HSE predicts that zinc-site aluminum in hexagonal Sr2Zn2Sb2O [P6_3/mmc, hexagonal] (1-in-12 replacement) (remark: doubtful) has a calculated widest gap near the Fermi level of 0.998 eV.
HSE predicts that monoclinic In2Ga3AlSb6 [Pm, monoclinic] has a calculated widest gap near the Fermi level of 0.508 eV and a calculated gap between filled and empty levels of 0.508 eV.
HSE predicts that a neutral missing boron atom (site 3 of 7) in monoclinic B7P4AsSb2 [Cm, monoclinic] (42-atom supercell) has a calculated widest gap near the Fermi level of 0.440 eV and a calculated gap between filled and empty levels of 0.000 eV.
SG4 gives hafnium-site tantalum (next to 4 S and 2 Se) in monoclinic Hf3TiS7Se [Cm, monoclinic] (1-in-9 replacement) a calculated widest gap near the Fermi level of 0.413 eV and a calculated gap between filled and empty levels of 0.000 eV.
HSE predicts that a neutral strontium-on-lanthanum antisite in rhombohedral SrLa2RuO6 [R-3, rhombohedral] (30-atom supercell) has a calculated widest gap near the Fermi level of 1.552 eV, a calculated gap between filled and empty levels of 1.552 eV, a net spin moment of the cell of 7 μB and a largest spin moment on one atom of 1.843 μB.
GGA-PBEsol gives titanium-site cerium in cubic SrTiO3 [Pm-3m, cubic] (1-in-8 replacement) a calculated widest gap near the Fermi level of 1.824 eV and a calculated gap between filled and empty levels of 1.824 eV. Experiment gives undoped SrTiO3 (cubic perovskite, Pm-3m) a band gap of 3.1 eV.
RS-DDH+SOC predicts that Zn2SiO4-V has a calculated widest gap near the Fermi level of 5.183 eV and a calculated gap between filled and empty levels of 5.183 eV. As measured, Zn2SiO4 (willemite, R-3) has a band gap of 5.4 eV.
HSE gives phosphorus-site silicon (site 1 of 5) in monoclinic GaAl5P5As [Pm, monoclinic] (1-in-10 replacement) a calculated widest gap near the Fermi level of 1.475 eV and a calculated gap between filled and empty levels of 0.000 eV.